Computed values

reaction Al(CH3CH(CH2)CH3)(iPr-amd)* → Al(iPr-amd)* + CH3CH(CH2)CH3* on Al-terminated Ni2Al3(10-11), iPr-amd: N,N'-diisopropylacetamidinate
functional: RPBE//rev-vdW-DF2
remark: this method puts whole depositions too far uphill
energy of reaction with all species adsorbed separately: 0.20 eV

hydroxylated monoclinic HfO2(001), with 7.6 bridging OH per nm², reaction O-H* + (O)2GaMe* → (O)3Ga* + CH4 (later ligand exchange; following O-H* + GaMe3 → O-GaMe2* + CH4 and then O-H* + O-GaMe2* → (O)2GaMe* + CH4; the grafted Ga is bonded to three O of the surface), 1.06 nm² cell
functional: HSE06-D3(BJ)//r2SCAN+rVV10
remark: not checked against measurements
E_rxn to the separated products, at the best site found: 1.29 eV

a-Si₂N₂O, reaction Si-N + CH3OH → Si-OCH3 + H-N of one molecule with one Si-N bond, reaction at one 1.74 Å bond selected for a low product state, where the attacked Si has 1 O and 3 N ligands and the departing N binds 3 Si at 115° and 121° to that bond
functional: rev-vdW-DF2 on r2SCAN+rVV10 geometries
remark: the same calculation in r2SCAN+rVV10 missed its lab check on reaction energies; a learned potential made the glass; the attacked bond doesn't fully break
product-state energy with the free molecule plus empty glass as the zero of energy (negative = more stable): -0.60 eV

Ru(acac)2* + O* → Ru(acac)* + CH₃C(O)₂CHC(CH₃)O* on Ru(10-11), acac: acetylacetonate
functional: RPBE//rev-vdW-DF2
remark: this method puts whole depositions too far uphill; close to its periodic image, so may depend on the cell's size
energy of reaction with all species adsorbed separately: 0.13 eV

elementary step CH₃CHCH* + * → CH₃CCH* + H* on Rh(100)
functional: RPBE//rev-vdW-DF2
remark: not checked against measurements
energy of reaction with all species adsorbed separately: -0.67 eV

reaction Ru(acac)3* → Ru(CH3C(O)CHC(CH2)O)(acac)2* + H* on Al/Ru-terminated RuAl(110), acac: acetylacetonate
functional: r2SCAN+rVV10//rev-vdW-DF2
remark: this method puts whole depositions too far uphill; the slab's lower magnetic state isn't used
energy of reaction with all species adsorbed separately: -0.66 eV

breakdown of CHCC already adsorbed on Hf/N-terminated HfN(100) into CHC* and adsorbed C
functional: r2SCAN+rVV10//rev-vdW-DF2
remark: not checked against measurements
energy of reaction with all species adsorbed separately: 1.13 eV

the reaction SiBr2Cl* → SiBr2* + Cl* on Mo/Si-terminated tetragonal MoSi2(110)
functional: optB88-vdW//rev-vdW-DF2
remark: not checked against measurements
energy of reaction with all species adsorbed separately: -0.31 eV